Simulation summary

* gas-phase dissociative electron attachment e⁻ + Ni(MeCp) → Ni⁻ + MeCp: PBE0-D3(BJ)//ωB97X-D3(BJ) (remark: not checked against measurements) thermodynamic energy threshold E_thr at 0 K 1.54 eV
* the gas-phase dissociative ionization e⁻ + CoF(OH) → Co(OH)⁺ + F + 2 e⁻: CCSD(T)//ωB97X-D3(BJ) (remark: not checked against measurements) thermodynamic energy threshold E_thr at 0 K 13.43 eV
* gas-phase NiF⁺ production via e⁻ + NiF(OH) → NiF⁺ + OH + 2e⁻: PBE0-D3(BJ)//ωB97X-D3(BJ) (remark: not checked against measurements) thermodynamic energy threshold E_thr at 0 K 13.25 eV
* fragmentation of an isolated SnCl₂(C₂H₄) molecule into SnCl₂⁻ and C₂H₄ upon electron attachment: PBE0-D3(BJ)//ωB97X-D3(BJ) (remark: not checked against measurements) thermodynamic energy threshold E_thr at 0 K -1.23 eV
* gas-phase dissociative electron attachment e⁻ + ZrCl2(OMe)2 → ZrCl2(OMe)⁻ + OCH3: B2GP-PLYP-D3(BJ)//ωB97X-D3(BJ) (remark: not checked against measurements) thermodynamic energy threshold E_thr at 0 K 4.12 eV
* gas-phase dissociative ionization e⁻ + Te2 → Te⁺ + Te + 2 e⁻, parent molecule: ditellurium: B2GP-PLYP-D3(BJ)//ωB97X-D3(BJ) (remark: not checked against measurements) thermodynamic energy threshold E_thr at 0 K 11.33 eV
* gas-phase ion-pair formation e⁻ + ZrCl4(NMe3) → ZrCl3(NMe3)⁺ + Cl⁻ + e⁻: r2SCAN-D4//ωB97X-D3(BJ) (remark: not checked against measurements) thermodynamic energy threshold E_thr at 0 K 6.85 eV
* dissociative ionization of gas-phase SnFBr by electron impact to give SnF⁺ + Br + 2e⁻: r2SCAN-D4//ωB97X-D3(BJ) (remark: not checked against measurements) thermodynamic energy threshold E_thr at 0 K 10.90 eV
* formation of the CO⁺/W(C₂H₄)(CO)₄⁻ ion pair in electron collisions with free W(C₂H₄)(CO)₅ molecules: r2SCAN-D4//ωB97X-D3(BJ) (remark: not checked against measurements) thermodynamic energy threshold E_thr at 0 K 13.69 eV
* gas-phase dissociative electron attachment e⁻ + Y(EtCp)2 → Y(EtCp) + EtCp⁻: B2GP-PLYP-D3(BJ)//ωB97X-D3(BJ) (remark: not checked against measurements; a ground state's spin is unsure) thermodynamic energy threshold E_thr at 0 K 2.50 eV
* electron-induced dipolar dissociation of gaseous ZrCl₃(NH₂) into Cl⁻ and ZrCl₂(NH₂)⁺: CCSD(T)//ωB97X-D3(BJ) (remark: not checked against measurements) thermodynamic energy threshold E_thr at 0 K 8.59 eV
* gas-phase ion-pair formation e⁻ + InHEt → InH⁻ + C2H5⁺ + e⁻: r2SCAN-D4//ωB97X-D3(BJ) (remark: not checked against measurements) thermodynamic energy threshold E_thr at 0 K 8.71 eV
* dissociative electron attachment to gas-phase TaClBr₂ yielding Br⁻ and TaClBr: PBE0-D3(BJ)//ωB97X-D3(BJ) (remark: not checked against measurements; a ground state's spin is unsure) thermodynamic energy threshold E_thr at 0 K 0.81 eV
* gas-phase dissociative ionization e⁻ + HfCl3(StBu) → HfCl3 + StBu⁺ (rearranged) + 2 e⁻: PBE0-D3(BJ)//ωB97X-D3(BJ) (remark: not checked against measurements) thermodynamic energy threshold E_thr at 0 K 10.22 eV
* gas-phase ion-pair formation e⁻ + Ti(MeCp)Br3 → TiBr3⁻ + MeCp⁺ + e⁻: PBE0-D3(BJ)//ωB97X-D3(BJ) (remark: not checked against measurements; a ground state's spin is unsure) thermodynamic energy threshold E_thr at 0 K 8.81 eV
* gas-phase ion-pair formation e⁻ + MgMe(NH2) → MgMe⁺ + NH2⁻ + e⁻: r2SCAN-D4//ωB97X-D3(BJ) (remark: not checked against measurements) thermodynamic energy threshold E_thr at 0 K 9.56 eV